Calculated properties

CaMg4NbO6 [C2/m] / OFR2 (remark: doubtful: it includes the strain energy of another functional's geometry) / ΔE_mix vs. C2/m Mg₅NbO₆ and C2/m Ca₅NbO₆: 5.104 meV atom⁻¹